formula, space group, functional, remark, direction-averaged hole mass mh (harmonic mean) [m₀]
Sc₃AlIn₂N₆, C2/m, DFT (PBE), -, 0.308
marcasite FeS₂, -, DFT (PBEsol), doubtful, 0.781
PbGeC₂, P-4m2, DFT (PBE), -, 0.122
In₄GaB₃N₈, P3m1, DFT (r2SCAN), -, 0.333